DFT results

1. gaseous SiCpH3⁻, doublet, anion of: (cyclopentadienyl)silane: ωB97X-D3(BJ) (remark: the ion is at best metastable) lowest Hirshfeld spin population on one lone H on the central Si 0.01, highest Hirshfeld spin population on one lone H on the central Si 0.09